Calculated properties

Crystal, Symmetry, Case, Method, Result
Pd2AuCu, P4/mmm, -, r2SCAN, density of states within about 0.2 eV of the Fermi energy 0.653 states/eV per atom; mean Fermi velocity ⟨vF⟩ 4.658 10⁵ m/s
Al₄NiPdY₂, "Amm2, no. 38", in the Y₂PdAuAl₄ lattice, OFR2, density of states within about 0.2 eV of the Fermi energy 0.498 states/eV per atom